Computed values

1. Sc₂AgSi₂ (space group P4/mbm), zirconium substitutional on scandium (ZrSc), 1 in 12: HSE06 hybrid DFT (remark: doubtful: it includes the strain energy of another functional's geometry) substitution energy E_sub -0.13 eV
2. In₂Al₃As₄Sb (space group I-4m2), tin substitutional on arsenic (SnAs) (site 2 of 2), 1 in 12: DFT (PBEsol) substitution energy E_sub 1.70 eV